Calculated properties

model SiOCH: methylated a-SiO2, 2.8 Si-CH3 nm⁻², 1.4 OH nm⁻², reaction Mo(cht)(CO)3 → Mo(cht)(CO)2* + CO (Mo(cht)(CO)3 = tricarbonyl(cycloheptatriene)molybdenum), 1.45 nm² cell, gas at 10 Pa
functional: transition-state theory on ωB97M-V//r²SCAN+rVV10
remark: r2SCAN+rVV10 missed its lab check on sticking probabilities; one patch of a glass that a learned potential made; the slab may have a lower form; with estimated vibrations
Arrhenius activation energy of the reaction from the adsorbed state at 250 °C: 1.58 eV
log k (base 10, k in s⁻¹) for the surface reaction from the adsorbed state at 250 °C: -2.0
log10(k_rev/s⁻¹) at 250 °C: 9.6
log10 of the reaction probability at 250 °C: -13.4

NH2/NH-terminated amorphous Si3N4 (4.3 NH2/nm², 4.3 NH/nm²), reaction N-H* + WCl5 → N-WCl4* + HCl at a full inhibitor layer of acetic acid (bound by AcOH + NH2* → C2H3O2* + NH3; 4.3 per nm²), less one molecule per cell,, 1.16 nm² cell, gas at 10 Pa
functional: transition-state theory on HSE06-D3(BJ)//r²SCAN+rVV10
remark: not checked against measurements; an unconfirmed saddle; its edge-sharing tetrahedra may be unusually reactive; one patch of a glass that a learned potential made; the slab has a lower form; with estimated vibrations
Arrhenius activation energy of the reaction from the adsorbed state at 400 °C: 1.34 eV
log k (base 10, k in s⁻¹) for the surface reaction from the adsorbed state at 400 °C: 3.2
log10 of the reaction probability at 400 °C: -5.2